Computed values

RuOF4* dissociation to RuOF3* + F* at the (0001) surface of ruthenium was studied in rev-vdW-DF2 (remark: this method puts whole depositions too far uphill), where its reaction energy with each species adsorbed separately equals -0.41 eV.

the reaction acac* → CH3CCHC(CH3)O* + O* on Al-terminated RuAl(100) (acac: acetylacetonate) was studied in r2SCAN+rVV10//rev-vdW-DF2 (remark: not checked against measurements), where its reaction energy with each species adsorbed separately equals 0.04 eV.

The reaction O-H* + Hf(OiPr)4 → O-Hf(OiPr)3* + iPrOH (Hf(OiPr)4 = tetraisopropoxohafnium) at a full inhibitor layer of (dimethylamino)trimethylsilane (bound by SiMe3(NMe2) + H* → SiC3H9* + C2H7N; 2.8 per nm²), less one molecule per cell, on amorphous SiO2 with 4.1×10¹⁴ OH/cm² (1.45 nm² of surface per supercell) was studied in rev-vdW-DF2//r2SCAN+rVV10 (remark: not checked against measurements; one patch of a glass that a learned potential made; the slab has a lower form), where its energy of the adsorbed products relative to the separated reactants equals -1.17 eV and its overall energy change of reaction from isolated reactants to isolated products equals -0.24 eV.

The reaction O-H* + RuCpEt(CO)2 → O-Ru(C5H5)(CO)2* + C2H6 (RuCpEt(CO)2 = dicarbonyl(cyclopentadienyl)(ethyl)ruthenium) on TiN(111), with a full layer of O in the places of the next N, and H on one O in three (0.93 nm² cell) was studied in rev-vdW-DF2//r2SCAN+rVV10 (remark: not checked against measurements; a structure isn't fully relaxed; the gaseous product is hardly bound there), where its energy of the adsorbed products relative to the separated reactants equals 0.19 eV.

the reaction CCHCHCC* → CHCC* + CHC* on Mo(110) was studied in r2SCAN+rVV10//rev-vdW-DF2 (remark: not checked against measurements), where its reaction energy with each species adsorbed separately equals -0.41 eV.

Within optB88-vdW//rev-vdW-DF2, the surface reaction SiH3SiH2SiH2(a) → SiH3SiH2(a) + SiH2(a) on (Sc,Si)-terminated ScSi(010) in the c < a < b axis convention (remark: not checked against measurements; the program warned about an electronic state) is found to have a reaction energy with each species adsorbed separately of -0.43 eV.

the surface reaction CH2CHCHCHO(ads) + O(ads) → CH2CHCHCO(ads) + OH(ads) on Rh(111) was studied in rev-vdW-DF2 (remark: not checked against measurements), where its reaction energy with each species adsorbed separately equals -0.03 eV.

Within optB88-vdW//rev-vdW-DF2, the reaction CF* → C* + F* on Cu(111) (remark: not checked against measurements) is found to have a reaction energy with each species adsorbed separately of 0.61 eV.